At the TASK level, As on In's site near the interface of HfO2 on In-terminated InAs(001) (0.9 Å into the InAs from interface 2, the lower cation-terminated (001) face of InAs against HfO2, at a site bonded to 2 As + 2 O) (remark: one site in one model; a metastable level in HSE06; the same calculation in HSE06 missed its lab check) shows an energy of the +1/0 transition level relative to the valence-band edge of InAs of 0.34 eV.

At the HISS level, an O-vacancy defect close to the Al2O3-on-InAs(001) interface (InAs termination: In) (cation-terminated InAs(001)/Al2O3, lower face, interface 2, 0.2 Å inside the InAs, 1 Al + 2 In site coordination) (remark: one site in one model; one charge is only metastable; includes a wider rearrangement of the stack; not converged with the cell's size; an unsure charge correction; the same calculation in HSE06 missed its lab check) shows an energy of the +2/0 transition level relative to the valence-band edge of InAs of 1.59 eV.